Calculated properties

HfNi4 [I4/m] was studied in DFT-r2SCAN (remark: without LO-TO splitting), where its highest-frequency Γ mode without LO–TO splitting equals 251 cm⁻¹.

CaAg2Ge [R-3m] was studied in DFT-PBEsol (remark: without LO-TO splitting), where its highest-frequency Γ mode without LO–TO splitting equals 198 cm⁻¹.